Task: estimate the MACE-MPA-0 (machine-learned potential) result for KLaO6RuTi [#99] (1/1 SL).
Answer: G_Hill 64.94 GPa, VRH Young's modulus 173.0 GPa, highest zone-center phonon frequency of the computed cell 702.6 cm^-1, Voigt-Reuss-Hill Poisson ratio ν_VRH 0.332, longitudinal wave velocity of the polycrystalline aggregate 6.775 km/s and isotropic aggregate V_S 3.397 km/s